Formula & System & Theory & Remark & Result \\
\hline
HCOOH* decomposition to CHOH* + O* over Mo(110) in the presence of coadsorbed ethylcyclopentadienyl (EtCp) at 2.3 nm⁻² & slab area 1.75 × 10⁻¹⁴ cm² per cell & r2SCAN+rVV10//rev-vdW-DF2 & not checked against measurements & reaction energy for separately adsorbed reactants and products -1.33 eV \\
the reaction SiIOCH(CH3)2* → SiOCH(CH3)2* + I* on Si-terminated C49-TiSi2(021) (axes a < c < b) & - & optB88-vdW//rev-vdW-DF2 & not checked against measurements & reaction energy for separately adsorbed reactants and products -0.62 eV \\
chlorine-passivated Si(100)-2×1 surface with one chlorine atom on each dimer atom & etch step (*Si)SiCl3 + H2O(g) → *SiH + SiCl3(OH)(g) (H2O breaking the last Si-Si back bond; once the site has reacted with 2 Cl2), simulation box with 1.18 nm² in-plane area & rev-vdW-DF2//r2SCAN+rVV10 & not checked against measurements; includes the strain of a crowded layer; may include the relief of strain in an etched pit & ΔE_rxn with reactants and products at infinite separation -2.74 eV; ΔE (separated reactants → adsorbed products) -3.15 eV; desorption energy of the gas-phase product 0.41 eV \\
reaction Hf(cyclo[CCHCHCHCH])Cp(NH)Cl* → Hf(cyclo[CCHCHCHCH])CpCl* + NH* on Hf/N-terminated HfN(100) & - & RPBE//rev-vdW-DF2 & this method puts whole depositions too far uphill & reaction energy for separately adsorbed reactants and products 1.21 eV \\
NH2* → NH* + H* on η2-CuAl(001) (Al/Cu-terminated, axis convention b < c < a) & - & rev-vdW-DF2 & not checked against measurements & reaction energy for separately adsorbed reactants and products 0.72 eV \\
CF3C(O)O* dissociation to CF2C(O)O* + F* at the (100) surface of rhodium & - & RPBE//rev-vdW-DF2 & not checked against measurements & reaction energy for separately adsorbed reactants and products 0.41 eV \\
*RuF5 → *RuF4 + *F on the Al/Ru-terminated RuAl(110) facet & - & r2SCAN+rVV10//rev-vdW-DF2 & this method puts whole depositions too far uphill; the energy of spin polarization is rev-vdW-DF2's; the slab's lower magnetic state isn't used & reaction energy for separately adsorbed reactants and products -0.94 eV \\
a-Hf2Si2O5N2 & reaction Si-N + HCl → Si-Cl + H-N of one molecule with one Si-N bond, one reaction site chosen for its low-lying saddle point, scissile bond 1.7 Å, target Si with a first shell of 3 O and 1 N, leaving N with 2 Si and 2 Hf at 88°, 121° and 142° to the scissile bond & r2SCAN on r2SCAN+rVV10 geometries & the same calculation in r2SCAN+rVV10 missed its lab check on reaction energies; a learned potential made the glass; the search is unsure in glasses with a metal; the attacked bond doesn't fully break & energy change on reaction, starting from the free gas and the gas-free glass (negative when favoured) 0.78 eV \\
*CH3C → *CH2C + *H on Ni2Al3(10-11) (Al-terminated) & - & rev-vdW-DF2 & not checked against measurements & reaction energy for separately adsorbed reactants and products 0.29 eV \\
amorphous SiOCN with 11 at.% H (Si40O40N18C10H14 model) & reaction Si-O + HBr → Si-Br + H-O of one molecule with one Si-O bond, a single typical 1.64 Å bond between the attacked Si (bound to 2 O, 2 C) and the leaving O (bound to 2 Si, bond angle 120°) & r2SCAN on r2SCAN+rVV10 geometries & the same calculation in r2SCAN+rVV10 missed its lab check on reaction energies; the glass is a bond-switching model & energy change on reaction, starting from the free gas and the gas-free glass (negative when favoured) 2.13 eV \\
the reaction CCC* → C2* + C* on Co/Si-terminated CoSi2(110) & - & RPBE//rev-vdW-DF2 & not checked against measurements & reaction energy for separately adsorbed reactants and products 0.46 eV \\
(0001)-oriented LaF3 surface & ligand transfer F* + AlCl(CH3)2 → Cl* + AlF(CH3)2, which hands Cl to a top La atom (originally bonded to 9 F; already with 1 Cl in place of as many F), periodic surface cell, 1.33 nm² in area & rev-vdW-DF2//r2SCAN+rVV10 & not checked against measurements; other bonds change too; the ligand ends on another atom & ΔE from the most strongly bound state found to the isolated products 1.64 eV \\